formula & space group & system & functional & remark & result & measured \\
\hline
CdWMoO$_{6}$ & P-42$_{1}$m, no. 113 & - & rev-vdW-DF2 & - & heat of formation -1.92 eV/atom & - \\
ZrSnS$_{2}$Se$_{2}$ & - & 2D sheet, biaxially strained in plane by -0.5% & r2SCAN meta-GGA & - & energy relative to the unstrained structure 0.547 meV/atom; mean in-plane 2D stress (positive = tensile) -0.424 N/m & - \\
ordered Ga$_{0.875}$Al$_{0.125}$P$_{0.375}$As$_{0.625}$ & Cm, no. 8 & - & GGA-PBEsol & - & d$_{min}$(As–first shell) 2.423 Å; longest As–neighbour distance in the first coordination sphere 2.469 Å & - \\
Ni$_{3}$In$_{2}$Bi$_{2}$ & C2/m, no. 12 & +3% (100) biaxial strain & r2SCAN meta-GGA & - & a 12.55 Å; cell length b 4.257 Å; length of lattice vector c 5.635 Å; ρ$_{calc}$ 9.724 g cm⁻³; mean nearest-neighbour (NN) spacing 2.622 Å; d$_{min}$(Bi–first shell) 2.636 Å & - \\
ordered Sn$_{0.25}$Si$_{0.75}$O$_{2}$ & Cmmm, no. 65 & - & DFT-LDA & - & calculated minimum direct band gap 3.690 eV & - \\
Ru$_{4}$Cu$_{3}$Al$_{3}$ & C2/m, no. 12 & under biaxial strain of +3% in the (001) plane, other dimensions fixed & r2SCAN meta-GGA & - & mean nearest-neighbour (NN) spacing 2.557 Å; d$_{min}$(Al–first shell) 2.557 Å; longest Al–neighbour distance in the first coordination sphere 3.098 Å & - \\
BaAu$_{5}$ & P6/mmm, no. 191 & +3% axial strain in the [1-100] direction & GGA-PBEsol & - & calculated band gap E$_{g}$ 0.00 eV & unstrained BaAu5 (P6/mmm): band gap 0 eV (a metal, no gap) \\
La$_{2}$RuTiO$_{6}$ & R-3, no. 148 & - & PET-OMat-S (machine-learned potential) & - & elastic tensor component C$_{44}$ 74.50 GPa; Hill-averaged Poisson ratio 0.348; polycrystalline P-wave velocity 6.109 km/s; transverse sound velocity v$_{t}$ of the polycrystalline aggregate 2.951 km/s; Θ$_{D}$ (elastic) 426.2 K & - \\
TiTaRu2 & P4/mmm & - & GGA-PBE & - & lowest Γ-point phonon frequency excluding acoustic modes (imaginary reported as negative) 120.5 cm^-1 & - \\
ordered Ge$_{0.0625}$Si$_{0.9375}$ & Amm2, no. 38 & +1% (010) biaxial strain & optB88-vdW & doubtful & electron effective mass m* 0.28 m_0 & - \\
A15 trivanadium silicide & - & - & PW91 & doubtful: the average over energy may be far from the value at the Fermi level itself, and can even change the other way & near-Fermi-level density of states (DOS, window half-width ≈ 0.2 eV) 1.522 states/eV per atom & - \\
ordered Mg$_{0.6}$Zn$_{0.4}$O & R-3m, no. 166 & - & GGA-PBEsol & - & heat of formation -2.21 eV/atom & - \\
LaH$_{2}$F & P6/mmm, no. 191 & -3% axial strain in the [11-20] direction & r2SCAN meta-GGA & - & static k value 13.6 & - \\
Pb3SSeTe & I4mm & - & GGA-PBE & - & electron effective mass m* 1.12 m_0 & - \\
zinc blende ZnS & - & -2.4% axial strain in the [110] direction & GW (G0W0 from PBE) & - & calculated band gap E$_{g}$ 3.05 eV & unstrained ZnS (sphalerite, F-43m): band gap 3.6 eV (at Γ) \\
ordered Cd$_{0.5}$Hg$_{0.5}$S & P-4m2, no. 115 & - & r2SCAN meta-GGA & - & mean atomic volume 25.8 A^3/atom & - \\